Calculated properties

| Compound | Symmetry | Theory | Remark | Highest zone-center phonon [cm⁻¹] |
|---|---|---|---|---|
| SnAuPd2 | Pmmm, #47 | PET-MAD-S 1.6 (machine-learned potential) | without LO-TO splitting | 172 |
| C4Cl3CoO4Si | R3, #146 | HSE06+D3 | without LO-TO splitting | 2224 |
| In4B2Sb3As3 | P-4m2, #115 | DFT (PBEsol) | without LO-TO splitting | 482 |
| ordered Cu2HgSn0.5Ge0.5Se4 | Amm2, #38 | MACE-MPA-0 (machine-learned potential) | without LO-TO splitting | 226 |
| Au3Ca4Sb | I4/mmm, #139 | DFT (r2SCAN) | without LO-TO splitting | 234 |
| Cu3SbTe4 | I-42m, #121 | PET-OMat-S (machine-learned potential) | without LO-TO splitting | 172 |
| ordered Hf0.5Zr0.5IrCoPb | P-4m2, #115 | MACE-MPA-0 (machine-learned potential) | without LO-TO splitting | 183 |
| Pt6Fe5Mn | Cmmm, #65 | SevenNet-0 (machine-learned potential) | not the ground state; without LO-TO splitting | 185 |